Computed values

The point defect As_Si (5-fold site) in Zn4Ca2GeSi3 (space group #21) (1 in every 9 substituted) was studied in PET-OMat-S (machine-learned potential), where its substitutional energy equals -0.40 eV. Within r2SCAN, SnAu4Ag (space group #12) is found to have a cell volume per atom of 18.4 A^3/atom. Within r2SCAN, the point defect Be_Si in monoclinic distrontium silicate (1 in every 4 substituted) is found to have a net μ_spin per cell of 2 μB and a largest on-site spin moment of 0.525 μB. GaRuMg(100) (space group #38) (10.5 Å slab) was studied in mBEEF, where its electron work function equals 4.36 eV. Cu2AgRu(11-20) (space group #156) (4.0 Å slab) was studied in r2SCAN, where its net spin moment equals 0.33 μB/atom. Mn2Ga (space group Fmmm) was studied in r2SCAN, where its spin polarisation near the Fermi level equals -39.24 % and its largest on-site spin moment equals 3.882 μB. The point defect Ni_Pt in a sheet of PdPtTe3S (1 in every 4 substituted) was studied in SCAN+rVV10, where its density of states within about 0.4 eV of the Fermi energy equals 0.405 states/eV per atom. Within r2SCAN, the neutral point defect Va_Cr (next to 8 Cr) in Cr3V (space group #123) (32 atoms/cell) is found to have a mean outward NN displacement Δr around the defect of -0.027 Å and a largest host-atom relaxation distance of 0.028 Å. MgCaSi2P4(100) (space group #82) (15.8 Å slab) was studied in PBEsol, where its γ_surf equals 0.84 J m-2. Within r2SCAN, Mn2PbCl6(11-20) (space group #162) (6.4 Å slab) (remark: doubtful: the result may have an error that comes from the set-up or the analysis) is found to have a largest on-site spin moment of 4.476 μB. NiCo4Fe5 (space group #83) was studied in PBEsol, where its bulk modulus B0 equals 216 GPa. Within r2SCAN, La4AsN3 (space group #221) (remark: doubtful: the gap is so narrow that the bands may be inverted) is found to have an electron effective mass of 0.11 m_0. Within PBEsol+D3, the (001) surface of HgSe (space group Pmmn) (19.2 Å film) (remark: doubtful: it includes the strain energy of another functional's geometry) is found to have a γ_surf of 0.36 J m-2. The neutral point defect N_i in InCa3N3 (space group #63) (28-atom supercell, referenced to the pure elements) was studied in WC (remark: doubtful: it includes the strain energy of another functional's geometry), where its formation energy equals 0.76 eV. The point defect Ni_Au (site 1 of 3) in Cu3Au5 (space group #65) (1 in every 20 substituted) was studied in PBEsol, where its substitutional energy equals 0.14 eV. Within HISS+SOC, Hg2MgSeTe2(010) (space group #8) (4.5 Å slab) (remark: doubtful: it includes the strain energy of another functional's geometry) is found to have a γ_surf of 0.18 J m-2. Within LDA, BiY4Te3 (space group #139) is found to have a density of states within about 0.4 eV of the Fermi energy of 0.548 states/eV per atom. Within r2SCAN, the (001) surface of CaNiIn2 (space group Cmcm) (3.8 Å film) is found to have a γ_surf of 1.15 J m-2. Within MVS, Al4NiCo2Ru (space group #123) is found to have a density of states within about 0.4 eV of the Fermi energy of 0.470 states/eV per atom, a spin polarisation near the Fermi level of -6.79 % and a largest on-site spin moment of 0.383 μB. Si substituting for P in SrRuP2O8 (space group C2/m) (1 in 6) was studied in PBEsol, where its density of states within about 0.4 eV of the Fermi energy equals 0.229 states/eV per atom, its spin polarisation near the Fermi level equals -55.65 %, its net μ_spin per cell equals 6.992 μB and its largest on-site spin moment equals 1.304 μB. Zr4HfC5(110) (space group #139) (7.0 Å slab) was studied in r2SCAN, where its density of states within about 0.2 eV of the Fermi energy equals 0.138 states/eV per atom. Within LDA, AlNiRuNb(110) (space group #216) (6.4 Å slab) is found to have a density of states within about 0.2 eV of the Fermi energy of 0.726 states/eV per atom. Within TASK, In4ZrSc5 (space group #123) is found to have a density of states within about 0.4 eV of the Fermi energy of 0.698 states/eV per atom. Within PBEsol, a neutral Co interstitial in Zr3CoPtNiAl3 (space group P3) (27-atom cell) (remark: doubtful: the average over energy may be far from the value at the Fermi level itself, and can even change the other way) is found to have a density of states within about 0.4 eV of the Fermi energy of 0.566 states/eV per atom. Within r2SCAN+rVV10, a 2D form of TlCaTeI (space group #160) (1L) is found to have a calculated Eg of 2.78 eV. PbBaO2 (space group #26) was studied in HSE06+D3 (remark: doubtful), where its harmonic average of the effective mass of holes over crystal directions equals 0.477 m_0. The (11-20) surface of AuIn2Sn2Sb (space group R-3m) (5.4 Å film) was studied in HSE06 (remark: doubtful), where its density of states within about 0.2 eV of the Fermi energy equals 0.493 states/eV per atom. InCuAgPd2(11-20) (space group #160) (8.7 Å slab) was studied in N12 (remark: doubtful: the cells may differ in a second way, such as a distortion that only some of them made, so their differences needn't come from the stated change), where its electron work function equals 3.93 eV. Within r2SCAN, CoV11(001) (space group #71) (6.1 Å slab) is found to have a mean nearest-neighbour distance of 2.475 Å, a distance between the top and bottom atomic planes of the slab of 3.994 Å and a minimum atomic pair distance r_min of 2.473 Å. A (110) film of TaNbWMo (about 9 Å thick, with Co for the outermost Mo) was studied in HSE06, where its density of states within about 0.2 eV of the Fermi energy equals 0.689 states/eV per atom. Within PBEsol, Ti5NbC6 (space group #12) is found to have a bulk modulus B0 of 277 GPa. Within vdW-DF3-opt2, the (11-20) surface of NbAuSe2 (space group P63/mmc) (8.5 Å film) is found to have an electron work function of 4.66 eV.